vapor-phase ligand metathesis of AlF3 with SiH(CH3)3 giving AlHF2 and SiF(CH3)3; ωB97M-V//ωB97X-D3(BJ) (remark: not checked against measurements); molar reaction enthalpy Δ_rH at T = 298 K: 6.9 kJ/mol; ΔG_rxn (100 °C, 1 bar): 3.9 kJ/mol; ΔG_rxn (200 °C, 1 bar): 3.0 kJ/mol; ΔG_rxn (300 °C, 1 bar): 2.2 kJ/mol; ΔG_rxn (400 °C, 1 bar): 1.2 kJ/mol
hexagonal MoTe2, Cr_i center; r²SCAN+rVV10; net atomic charge of Cr from Bader analysis, defect charge state +2: 0.95 e; net atomic charge of Cr from Bader analysis, defect charge state +1: 0.62 e; net atomic charge of Cr from Bader analysis, defect charge state -1: 0.60 e
ferroelectric orthorhombic (Pca2_1) Hf0.5Zr0.5O2(111) sandwiched between short-circuited Ir(111) electrodes, 6 cation planes thick, ordered alloy, fcc Ir strained to fit the film, abrupt single-domain model, polarization counted from cubic fluorite, with 1/2 O removed for each outermost cation at its top interface, polarized toward the top interface, at the interface that the polarization points toward; r²SCAN+rVV10 (remark: not checked against measurements); number of contacts per unit area between film Zr and electrode Ir atoms: 15.5 per nm²; min. contact length (film Zr to electrode Ir): 2.69 Å; avg. contact length, film Zr to electrode Ir: 3.07 Å
bare (110) surface of rutile GeO2, etch step HF(g) → F (on 1 Ge) + H (on 1 O) (HF splitting its H-F bond, starting over Ge and O), 1.07 nm² cell; RPBE//r²SCAN+rVV10 (remark: not checked against measurements; sensitive to the slab's thickness); reaction energy from separated reactants to product: -1.10 eV
Ni3Si [Pm-3m], K migration by the vacancy mechanism, on Ni's site, paired with a vacancy of Ni, rich limits set by the pure elements or spontaneous vacancies, ignoring other compounds; PBEsol on r²SCAN geometries (remark: the same calculation in r2SCAN missed its lab check; diffusion in real samples may be far faster); activation energy of diffusion with equilibrium vacancies, Ni-rich: 2.22 eV; activation energy of diffusion with equilibrium vacancies, Si-rich: 1.51 eV
a-In-Ga-O (cation ratio In:Ga = 2:1), O vacancy holding one H (charge 0; as H on metal; the missing O was bonded to 2 In and 2 Ga; nearest metals Ga at 1.9 Å, Ga at 2.1 Å, In at 2.2 Å, In at 2.6 Å and Ga at 3.4 Å); HSE (remark: not checked against measurements; a learned potential made the glass; the structure isn't a minimum in HSE06; it may ionize in a larger cell); excess energy over the mean of the next higher and next lower charge states (positive means never the ground state): 0.87 eV
cubic Sc2O3 [Ia-3], Ni_i center; DD-RSH-CAM (remark: a lower state may be missing; this method missed its lab check on levels); emission linewidth at room temperature for hole capture by the +1 charge state: 0.78 eV
Si(001)-(2×1), bare except at the reaction site, reaction Si2H5* → SiH2* + SiH3* (decomposition of an adsorbed fragment; the group's SiH3 moves to a surface Si atom that is three or more bonds from its site, and its Si atom bonds to a surface Si atom that is two bonds from its site) at the two atoms of one dimer (Si-Si2H5 and Si-H), 2.36 nm² cell; rev-vdW-DF2//r²SCAN+rVV10 (remark: not checked against measurements; a state with two lone dangling bonds may have a lower, spin-polarized form; other bonds change too; the reference surface relaxed to a lower form); reaction energy, E(products) − E(reactants): -0.35 eV
cubic Mg1 O1 [Fm-3m], Sc_Mg–Sc_Mg pair, charge 0, spin 1, about D2h symmetry, nucleus: O with 6 Mg at 2.08 to 2.11 Å, 4.67 Å from the atom with the most spin, mean of 4 alike; r²SCAN on HSE06 geometries; nuclear quadrupole coupling constant of ¹⁷O: 0.16 MHz; spin density integrated over the atom's Voronoi cell: 0.001 electrons
gaseous Cu2(iPr-amd)2, from the crystal with space group C2/c, 4 formula units per primitive cell; rev-vdW-DF2; lowest harmonic vibrational frequency: 3 cm^-1
bare TiN (100) substrate, C atom (in C10H24N3W; bonded to 3 H and C; one of 6 alike) of the adsorbed product of the step W(NtBu)2(NMe2)2 → W(NtBu)2(NMe2)* + NMe2*, coverage 0.86 per nm²; RPBE ΔSCF on r²SCAN+rVV10 geometries (remark: its lab check passed, but had no case like this; the product may have lower forms; the hole is probably overscreened in this small cell); C 1s core-level binding energy (CLBE, Fermi-level reference, aligned to one measured peak): 285.53 eV
reaction Ti(CH3)Cl3* → Ti(CH2)Cl3* + H* on Al-terminated γ-TiAl(110) precovered with 8.8 CH3 per nm², 1.37 nm² cell; harmonic transition-state theory on optB88-vdW//rev-vdW-DF2 (remark: the same calculation in rev-vdW-DF2 missed its lab check on clean surfaces' barriers; the layer has a lower arrangement that the search missed; the surface itself rearranges; the search may have missed a lower arrangement of the layer; may include a further rebuilding of the surface; the layer is metastable; any barrier to entering the layer is left out; only an estimate, as no saddle converged; may be too fast, as any rise to the separated fragments isn't counted); log10 of the reactive sticking coefficient at 300 °C, neglecting site blocking by the layer: -8.9
the reaction Si2H6* → 2 SiH3* on Ru/Si-terminated CsCl-type RuSi(110) precovered with 7.2 Cl per nm², 0.97 nm² cell; harmonic transition-state theory on optB88-vdW//rev-vdW-DF2 (remark: the same calculation in rev-vdW-DF2 missed its lab check on clean surfaces' barriers; the surface itself rearranges; the layer rearranges into a higher form than its reference, and a lower one may exist); log10(k_1/s⁻¹), forward step, T = 200 °C: 4.9; log10(k_1/s⁻¹), forward step, T = 300 °C: 6.2; log10(k_1/s⁻¹), forward step, T = 400 °C: 7.1; log10 of the reverse reaction rate per site in s⁻¹ at unit coverages and 300 °C: 6.0
monoclinic HfO2, As_Hf center, charge +1, no free-carrier scattering, 1e20 defects/cm³, 300 K, relaxation-time approximation; HSE06 (partly with r²SCAN force constants) + T-matrix and Boltzmann transport (remark: the same calculation in r2SCAN missed its lab check on dopants that give free carriers; the defect's scattering is probably a little low; the host's anharmonic force constants fit less well than usual); vibrational frequency below which modes carry 50% of the phonon heat flux: 2.1 THz; phonon mean free path at 50% cumulative thermal conductivity: 41 nm
hydrogen interstitial defect in a-In-Sn-O, In/Sn = 9/1, mean over samples, Fermi level at the conduction band minimum, against ½H2; DD-PBE0 (remark: a learned potential made the glass; the activation energy is too high, to judge by measurements on In-Ga-Zn oxides); combined formation (lowest) and long-range migration energy, E_f + E_b, in the +1 charge state: -0.09 eV
tetragonal SrTiO3(001) with TiO2 termination, initially bare, after uptake of 14.9 HF/nm², 1.21 nm² cell; r²SCAN+rVV10 (remark: a rebuilt layer, which a real surface needn't reach); pre-modification mean Bader charge, lifted surface O bonded to 2 added H: -1.25 e; Bader charge after modification (mean), lifted surface O bonded to 2 added H: -1.23 e; average pre-modification O–Sr bond distance over the unbroken backbonds of lifted surface O coordinated to 2 added H: 2.727 Å; final mean length of the O–Sr back bonds that survive modification, for surface O lifted and bonded to 2 added H: 2.503 Å